DFT results

DFT-PBEsol gives a germanium substitutional on silicon (10-fold site) in Au1 Co2 Si4 (R-3m, #166) (1/16 substitution) a ΔE_sub of 0.77 eV.

PET-MAD-S 1.6 (machine-learned potential) gives Cu3 Ga4 Pd1 Y3 (Imm2, #44) an atomic volume of 18.0 Å^3/atom.

SOGGA predicts that a (11-20)-oriented surface of La1 Ru1 (P6_3/mmc, #194) (film thickness 4.9 Å) has a calculated bandgap energy of 0.00 eV.

PET-OMAD-S (machine-learned potential) predicts that K3RbAuBr2Cl (Pm) has a G_VRH of 7.54 GPa, a Hill Young's modulus EH of 19.29 GPa, a maximum zone-centre phonon frequency ω_max of the modelled cell of 137.1 cm⁻¹, an E_mix (ref. Rb4AuBr2Cl and K4AuBr2Cl, both P2/m) of 1.403 meV per atom, a νH of 0.280 and a polycrystalline longitudinal sound velocity of 2.661 km s⁻¹.

DFT (r2SCAN) gives a neutral zirconium-on-aluminum antisite (14-fold site) in Al8 Fe4 Zr1 (C2/m, #12) (26-site supercell, all Δμ = 0 relative to the elemental phases) a defect formation enthalpy ΔHf of 0.58 eV.

optPBE-vdW predicts that a neutral silicon-on-carbon antisite (site 4 of 6) in C6 Ge5 Si3 (P1, #1) (calculated in a cell of 28 atoms) has a D(E) averaged from about 0.4 eV below to about 0.4 eV above EF of 0.104 states/eV per atom.

MS2 gives Cs1 O4 Os1 Rb1 (I-4, #82) (remark: doubtful: it includes the strain energy of another functional's geometry) a formation energy of -1.36 eV atom⁻¹.

r2SCAN+D3(BJ) predicts that a neutral missing sulfur atom (site 4 of 7) in Hf3 S7 Se1 Zr1 (P3m1, #156) (calculated in a cell of 36 atoms) has a mean outward relaxation of the nearest neighbours around the defect of 0.336 Å and a maximum atomic displacement in the host lattice of 0.354 Å.

hybrid DFT (HSE06) predicts that a (10-10)-oriented surface of Ga1 N2 Sc1 (R-3m, #166) (film thickness 3.6 Å) has an ionization energy of 4.70 eV.

DFT (r2SCAN) predicts that a neutral N vacancy (next to 6 Zr) in YZr3N4 (Pm-3m) (32-atom cell, from the pure elements) (remark: doubtful) has a defect formation enthalpy ΔHf of 3.65 eV.

rev-vdW-DF2 gives γ-InSe (R3m) an atomic volume of 29.9 Å^3/atom.

DFT (LDA) predicts that a two-dimensional structure of zirconium trisulphide has a conduction band minimum below the vacuum level of 5.16 eV.

hybrid DFT (HSE06) predicts that the (010) surface of CrPt5 (Cmmm) (5.8 Å film) has a calculated bandgap energy of 0.00 eV.

DFT (r2SCAN) gives Ca2 Mg1 S3 (Immm, #71) an atomic volume of 21.3 Å^3/atom.

DFT (r2SCAN) predicts that the (101) surface of YCu4Al2 (I4/mmm) (11.9 Å film) has a mean nearest-neighbor separation of 2.501 Å, a distance between the top and bottom atomic planes of the slab of 10.14 Å and a shortest interatomic distance d_min of 2.386 Å.

r2SCAN+D3(BJ) predicts that S substituting for Se (site 4 of 6) in Pt5Se6Te4 (P3m1) (1 in 18) has a ΔE_sub of 0.04 eV.

DFT (r2SCAN) gives a silver substitutional on strontium in Cu1 O2 Sr1 (Cmcm, #63) (1/8 substitution) a D(E) averaged from about 0.4 eV below to about 0.4 eV above EF of 0.165 states/eV per atom.

rVV10 gives S1 Sb6 Te8 (Cm, #8) a G_VRH of 18.71 GPa, a Hill Young's modulus EH of 47.34 GPa and a νH of 0.265.

DFT (r2SCAN) gives As5 In8 N3 (I-4m2, #119) an a-axis lattice constant of 8.058 Å and a c lattice constant of 11.35 Å.

DFT (LDA) gives Bi1 N2 Sb1 Sr6 (Fm-3m, #225) an atomic volume of 26.4 Å^3/atom.

DFT-PBEsol gives a neutral Sc vacancy in Sc2In2GaN5 (R-3m) (30-atom cell, from the pure elements) (remark: doubtful) a defect formation enthalpy ΔHf of 8.86 eV.

MACE-MPA-0 (machine-learned potential) predicts that Co3 Ni1 Pd1 (Cmcm, #63) has an atomic volume of 12.0 Å^3/atom.

DFT (r2SCAN) gives a scandium substitutional on arsenic in silver orthoarsenate (P-43n, #218) (1/4 substitution) an a-axis lattice constant of 6.114 Å, an average distance from the impurity site to the 4 nearest atoms of 1.986 Å and a relative change in volume per atom of -1.248 %.

DFT (r2SCAN) predicts that the (10-10) surface of Cs3F2Cl (P-3m1) (11.4 Å film) has an E_surf of 0.35 J/m2.

HISS+SOC predicts that a (100)-oriented surface of Pt1 Rb2 Te2 (Immm, #71) (film thickness 8.0 Å) has a work function Φ of 3.38 eV.

DFT (LDA) gives RuCo3 (P-6m2) (remark: doubtful: it includes the strain energy of another functional's geometry) a formation energy of 0.11 eV atom⁻¹.

DFT-PBEsol gives a neutral H interstitial in TaIrCoAl (R3m) (32-atom cell, from the pure elements) a defect formation enthalpy ΔHf of 0.63 eV.

DFT (LDA) predicts that a neutral native antimony interstitial in half-Heusler NiMnSb (24-site supercell, all Δμ = 0 relative to the elemental phases) (remark: doubtful: it includes the strain energy of another functional's geometry) has a defect formation enthalpy ΔHf of 1.71 eV.

DFT (r2SCAN) predicts that Ir1 O6 Sc2 (P4_2/mnm, #136) has an a-axis lattice constant of 4.719 Å and a c lattice constant of 9.423 Å.

DFT (r2SCAN) predicts that a neutral native platinum interstitial in Pt4 Si4 Zr3 (Immm, #71) (calculated in a cell of 33 atoms) has a maximum atomic displacement in the host lattice of 0.959 Å.

r2SCAN+SOC gives PtPd8As2 (C2/m) a D(E) averaged from about 0.4 eV below to about 0.4 eV above EF of 0.627 states/eV per atom.

r2SCAN+SOC gives a lead substitutional on gallium in Ga1 La4 Sn3 (Pmm2, #25) (1/4 substitution) a D(E) averaged from about 0.4 eV below to about 0.4 eV above EF of 0.756 states/eV per atom.